First-principles data

| Crystal | Symmetry | Case | Method | Remark | Result |
|---|---|---|---|---|---|
| nitrogen incorporated in place of oxygen in an amorphous InGaZnO$_{4}$ network quenched at 3 kelvin per picosecond | - | E$_{F}$ = E$_{C}$, μ = ½E(N$_{2}$) and ½E(O$_{2}$), site with original d(O–Ga) = 1.87 Å, d(O–Zn) = 2.06 Å, d(O–In) = 2.12 Å | DD-PBE0 | a learned potential made the glass; not checked against measurements, and a related check on crystals missed; one site in one model | E$_{f}$ (q = +1) 5.89 eV; E$_{f}$ (q = -1) 2.93 eV |
| Ni(CH3CH(CH3)NC(CH3)NC(CH3)CH3)(iPr-amd) adsorbed on Ni-terminated δ-Ni2Si(100) (axes b < a < c) | - | iPr-amd: N,N'-diisopropylacetamidinate | r²SCAN+rVV10//rev-vdW-DF2 | the same calculation in rev-vdW-DF2 missed its lab check; some starts fell apart, so it may be short-lived | E$_{f}$ (vs. Ni(s), CH$_{4}$(g), NH$_{3}$(g), H$_{2}$(g)) 12.82 eV |
| Ir(cyclo[CCH2CH2CHCHCH2CH2CH])Cp adsorbed on Ir(111) | - | - | RPBE//rev-vdW-DF2 | the same calculation in rev-vdW-DF2 missed its lab check | E$_{f}$ [reference phases: Ir(s), CH$_{4}$(g), H$_{2}$(g)] 15.64 eV |
| BC on Ru(10$\bar{1}$5) | - | - | RPBE//rev-vdW-DF2 | the same calculation in rev-vdW-DF2 missed its lab check | ΔE$_{form}$ with BH$_{3}$, CH$_{4}$ and H$_{2}$ gases as the energy reference -0.03 eV |
| O-site N dopant in amorphous InGaZnO (In/Ga/Zn = 5/1/6) | - | O site coordinated by two In (2.03, 2.09 Å) and two Zn (2.05, 2.44 Å) in the pristine host, Fermi level at CBM, relative to ½N$_{2}$ and ½O$_{2}$ | r²SCAN | a learned potential made the glass; not checked against measurements, and a related check on crystals missed; a single hole may be bound too weakly; one site in one model | E$_{f}$ (q = 0) 4.79 eV |
| Al(acac)(CH3) adsorbed on Al-terminated RuAl(100) | - | acac: acetylacetonate | RPBE//rev-vdW-DF2 | the same calculation in rev-vdW-DF2 missed its lab check | E$_{f}$ (vs. Al(s), CH$_{4}$(g), H$_{2}$O(g), H$_{2}$(g)) 4.46 eV |
| cyclo-CH(Si)CHCHCHCH adsorbed on the Co/Si-terminated CoSi(100) surface | - | - | rev-vdW-DF2 | this method missed its lab check | ΔE$_{form}$ with SiH$_{4}$, CH$_{4}$ and H$_{2}$ gases as the energy reference 4.43 eV |
| CHNC(CH$_{3}$)NC on Rh(111) | - | - | r²SCAN+rVV10//rev-vdW-DF2 | the same calculation in rev-vdW-DF2 missed its lab check; the slab's lower magnetic state isn't used | ΔE$_{form}$ with CH$_{4}$, NH$_{3}$ and H$_{2}$ gases as the energy reference 5.02 eV |
| Mo(HBr)NBr$_{2}$/β-Mo$_{2}$N(001) (mixed Mo/N termination) | - | - | optB88-vdW//rev-vdW-DF2 | the same calculation in rev-vdW-DF2 missed its lab check; a bond is so stretched that an adsorbate may be little more than its pieces; some starts fell apart, so it may be short-lived | E$_{f}$ (vs. Mo(s), HBr(g), NH$_{3}$(g), H$_{2}$(g)) -3.97 eV |
| CH$_{3}$N on Mo(110) | - | - | rev-vdW-DF2 | this method missed its lab check | ΔE$_{form}$ with CH$_{4}$, NH$_{3}$ and H$_{2}$ gases as the energy reference -0.68 eV |
| interstitial O near the interface of amorphous SiO2 on amorphous InGaZnO4 | - | 0.4 Å into the amorphous InGaZnO4 from interface 2, bonded to 1 O + 1 Si at charge +1, bonded to 1 Si + 1 Zn at charge -2, Fermi level at the VBM of amorphous InGaZnO4, against O2 molecules | r²SCAN | one site in one model; not checked against measurements | E$_{f}$ (q = +1) 1.18 eV |
| interstitial fluorine in amorphous indium gallium zinc oxide (In:Ga:Zn = 1:4:1) | - | fluoride site at q = -1, bond lengths F–Zn 2.06 and 2.14 Å, F–In 2.20 Å, E$_{F}$ at the CBM, relative to ½F$_{2}$ | HSE06 (relaxed in HSE06) | a learned potential made the glass; not checked against measurements; one site in one model | E$_{f}$ (q = -1) -3.31 eV |
| BC adsorbed on Si-terminated IrSi(011) (axes b < a < c) | - | - | optB88-vdW//rev-vdW-DF2 | the same calculation in rev-vdW-DF2 missed its lab check; the surface itself rearranges | ΔE$_{form}$ with BH$_{3}$, CH$_{4}$ and H$_{2}$ gases as the energy reference 1.80 eV |
| Cu(hfac) adsorbed on Cu(111) | - | hfac: hexafluoroacetylacetonate | rev-vdW-DF2 | this method missed its lab check | formation energy with Cu(s), H$_{2}$O(g), CH$_{4}$(g), HF(g) and H$_{2}$(g) as reference species 9.56 eV |
| ditantalum carbide (Ta$_{2}$C) | #164 | neutral Ta vacancy (V$_\text{Ta}$), chemical potentials bounded by the elemental phases or spontaneous vacancy formation, competing compounds not considered | r²SCAN | not checked against measurements | formation energy in the Ta-rich limit 5.46 eV; formation energy in the C-rich limit 4.36 eV |
| SiClI$_{2}$ bound to the silicon-terminated (10$\bar{1}$1) face of hexagonal-phase MoSi$_{2}$ | - | - | optB88-vdW//rev-vdW-DF2 | the same calculation in rev-vdW-DF2 missed its lab check; the surface itself rearranges; some starts fell apart, so it may be short-lived | ΔE$_{form}$ (ref. HCl(g), SiH$_{4}$(g), HI(g), H$_{2}$(g)) -3.45 eV |
| AlHF adsorbed on Al-terminated Al3Ti(110) | - | - | optB88-vdW//rev-vdW-DF2 | the same calculation in rev-vdW-DF2 missed its lab check | E$_{form}$ (ref. Al(s), HF(g)) -2.26 eV |
| CH$_{2}$ adsorbed on (110)-oriented, Al/Ni-terminated NiAl after prior adsorption of 8.5 CH$_{3}$ per nm² | - | periodic surface cell of 0.94 square nanometres | rev-vdW-DF2 | this method missed its lab check on clean surfaces; the layer rearranges into a higher form than its reference, and a lower one may exist | formation energy relative to CH$_{4}$(g) and H$_{2}$(g) 2.08 eV; adsorption energy relative to that on the clean surface (positive = destabilized) 0.60 eV |
| interstitial F in amorphous In-Ga-Zn oxide (In:Ga:Zn = 3:1:2) | - | at a site where it rests at charge -1 as a fluoride ion, with F bonded to Ga at 1.99 Å, In at 2.28 Å, Fermi level at the conduction band minimum, against ½F2 | HISS | a learned potential made the glass; not checked against measurements; one site in one model | E$_{f}$ (q = -1) -3.44 eV |
| interstitial C near the interface of SiO$_{2}$ on the polar faces of 4H-SiC | - | 6.1 Å into the 4H-SiC from interface 2, the C face, (000-1), of 4H-SiC against SiO2, bonded to 1 C + 2 Si at charge +2, bonded to 4 Si at charge -2, Fermi level at the VBM of 4H-SiC, against graphite | r²SCAN | one site in one model; the defect moves or rebonds away from this site; not checked against measurements | E$_{f}$ (q = -2) 10.82 eV |
| CHOH on Ni(111) | - | - | optB88-vdW//rev-vdW-DF2 | the same calculation in rev-vdW-DF2 missed its lab check | ΔE$_{form}$ with CH$_{4}$, H$_{2}$O and H$_{2}$ gases as the energy reference 1.46 eV |
| one added water molecule (whole or as two hydroxyls) in amorphous In-Ga oxide (In:Ga = 1:5) | - | at a site beside a void where it rests at charge 0 as two hydroxyls, with O bonded to Ga at 1.89 Å, In at 2.20 Å, Ga at 2.26 Å, and O bonded to Ga at 1.93 Å, Ga at 1.94 Å, Fermi level at the conduction band minimum, against water vapour | HISS | a learned potential made the glass; not checked against measurements, and a related check on crystals missed; without dispersion; one site in one model | E$_{f}$ (q = 0) -0.82 eV |
| SiIN(CH$_{3}$)$_{2}$(ads) on Mo$_{3}$Si(110) with Si termination | - | - | RPBE//rev-vdW-DF2 | the same calculation in rev-vdW-DF2 missed its lab check | formation energy referenced to gas-phase CH$_{4}$, NH$_{3}$, SiH$_{4}$, HI and H$_{2}$ 0.81 eV |
| a Si vacancy near the interface of HfO2/SiO2 on Si0.75Ge0.25(001) strained to Si | - | 1.7 Å into the Si0.75Ge0.25 from interface 1, the upper (001) face of Si0.75Ge0.25 against SiO2, at a site bonded to 1 Ge + 3 Si, Fermi level at the VBM of Si0.75Ge0.25, against Si | HISS | one site in one model; not checked against measurements | E$_{f}$ (q = +1) 3.83 eV |